HLE17 predicts that Cs₃VO₄ (Imm2, #44) (on the lattice of Cs3TaO4) has an electron effective mass m* of 2.84 m_e.

r2SCAN meta-GGA gives Y₃CoZn₂ (P4/mmm, #123) (at 1 GPa) a spin polarization near E_F of -7.17 % and a max. atomic spin moment m_s of 1.520 Bohr magnetons.

DFT-LDA gives HfVPt2Se8 (P2/m) (spins ferromagnetic) a D(E) averaged from about 0.4 eV below to about 0.4 eV above E_F of 0.442 states/eV per atom, a spin polarization near E_F of 42.07 % and a max. atomic spin moment m_s of 1.212 Bohr magnetons.

r2SCAN meta-GGA predicts that PbSi5C3Ge3 (P3m1) (on the lattice of SnSi5C3Ge3) has an average nearest-neighbour interatomic distance of 2.100 Å and a mean Pb-site bond distance (CN = 10) of 3.246 Å.

DFT (PBEsol) predicts that Hf6CO2 (P-31m) has an E_f of -1.42 eV atom⁻¹.

DFT (PBEsol) predicts that B6As5Sb (Cm) (+2% biaxial strain in the (001) plane, other dimensions held) has an electron effective mass m* of 0.29 m_e.

vdW-DF2 predicts that SbOBr (P4/nmm, #129) has a directional harmonic mean hole mass ⟨1/m_h*⟩⁻¹ of 1.123 m_e.

r2SCAN-L predicts that SrLiSeF (P4/nmm, #129) has an E_f of -2.62 eV atom⁻¹.